Formula & Case & Functional & Remark & E_GSF [mJ/m²] \\
\hline
half-way point of a 1/3[1-100] shear on the (0001) plane of a random hcp Ru0.833Mo0.167 alloy & without segregation & RPBE on r2SCAN geometries & not checked against measurements & 750 \\